- α-cristobalite SiO2(101) with a surface chlorine density of 4.9 nm⁻², etch step (*O)2SiCl2 + HF(g) → (*O)SiCl2F + *OH (HF breaking the Si-O back bond; once the site has reacted with 1 HCl), cell area 1.63 nm²: transition-state theory on HSE06-D3(BJ)//r²SCAN+rVV10 with a CCSD(T) cluster correction (remark: r2SCAN+rVV10 missed its lab check on barriers) log10 of the rate of passage through the TS in s⁻¹ per free site from the gas-phase reactant at 1 Torr and 25 °C -20.5, log10 of the rate of passage through the TS in s⁻¹ per free site from the gas-phase reactant at 1 Torr and 250 °C -10.8, log10 of the rate of passage through the TS in s⁻¹ per free site from the gas-phase reactant at 1 Torr and 600 °C -5.6, log10(k/s⁻¹) for barrier crossing from the adsorbed state at 25 °C -13.2